Simulation summary

Sr₂Au₄Ga₃Al [#21], Au-site Ag (site 3 of 3), 1 in every 12 substituted | SevenNet-0 (machine-learned potential) | substitution energy 0.90 eV
Sc₈C₃NS₃ [#166], Sc-site Hf (6-fold site), 1 in every 16 substituted | PET-OMat-S (machine-learned potential) | substitution energy -0.19 eV
TiNb₂Sb [#131], Sb-site Pb, 1 in every 8 substituted | r²SCAN+rVV10 | substitution energy 1.42 eV
Hf₂ZrTiN₄ [#123], Zr-site Nb, 1 in every 4 substituted | r²SCAN | substitution energy 1.39 eV
Sc₅Si₃ [#193], Sc-site Hf (8-fold site), 1 in every 30 substituted | r²SCAN+SOC (remark: doubtful: it includes the strain energy of another functional's geometry) | substitution energy 0.26 eV
MgH₄O₂I₂ [#12], I-site Te, 1 in every 6 substituted | BEEF-vdW (remark: doubtful: it includes the strain energy of another functional's geometry) | substitution energy 2.40 eV
chalcopyrite MgSiP2 [I-42d], Nb substituting for Mg, 1 in 10 | vdW-DF-cx (remark: doubtful: it includes the strain energy of another functional's geometry) | substitution energy 2.54 eV
BeZnGe₂As₄ [#121], As-site Te, 1 in every 16 substituted | GGA-PBEsol (remark: doubtful) | substitution energy 0.39 eV
ScZr₂As [#63], As-site Sb, 1 in every 6 substituted | r²SCAN+SOC (remark: doubtful: it includes the strain energy of another functional's geometry) | substitution energy 1.17 eV
LaYAuZn [#216], Au-site Cu, 1 in every 8 substituted | HSE | substitution energy 1.25 eV
As2Se3, Br substituting for Se (3-fold site) in a sheet, 1 in 27 | MACE-MPA-0 (machine-learned potential) | substitution energy -0.40 eV
TaNb₂MoC₂ [#156], Ta-site Mn, 1 in every 4 substituted | TM (remark: doubtful: it includes the strain energy of another functional's geometry) | substitution energy 1.54 eV
ordered Hf₀.₇₅Ti₀.₂₅Al₂ [#160], Hf-site Zr (next to 12 Al, 1 Hf and 3 Ti), 1 in every 12 substituted | TM (remark: doubtful: it includes the strain energy of another functional's geometry) | substitution energy -0.29 eV
Sc₂Zr₂BiAs [#107], Bi-site Sn, 1 in every 5 substituted | PET-OMat-S (machine-learned potential) | substitution energy -0.29 eV
NbW₃S₅Te₃ [#156], Te-site Sb (site 1 of 3), 1 in every 12 substituted | rev-vdW-DF2 (remark: doubtful: it includes the strain energy of another functional's geometry) | substitution energy 1.21 eV
Ti₃B₄ [#12], Ti-site Ag (7-fold site), 1 in every 15 substituted | HSE | substitution energy 3.92 eV